[r2SCAN meta-GGA] B3 C1 Hf3 in Cmcm: σ_abs/V for a small spherical nanoparticle in water at λ = 400–700 nm = 12 μm²/μm³, σ_abs/V for a small spherical nanoparticle in water at λ = 700–1350 nm = 5.0 μm²/μm³
[r2SCAN meta-GGA] strontium aluminum silicide (SrAl2Si2) in Pnma: σ_abs/V for a small spherical nanoparticle in water at λ = 400–700 nm = 6.1 μm²/μm³, σ_abs/V for a small spherical nanoparticle in water at λ = 700–1350 nm = 0.88 μm²/μm³
[r2SCAN meta-GGA] Ba3Pt2In3 in Cmcm: σ_abs/V for a small spherical nanoparticle in water at λ = 400–700 nm = 24 μm²/μm³, σ_abs/V for a small spherical nanoparticle in water at λ = 700–1350 nm = 7.8 μm²/μm³
[r2SCAN meta-GGA] Mn3Ir intermetallic in P4/mmm: σ_abs/V for a small spherical nanoparticle in water at λ = 400–700 nm = 11 μm²/μm³, σ_abs/V for a small spherical nanoparticle in water at λ = 700–1350 nm = 4.6 μm²/μm³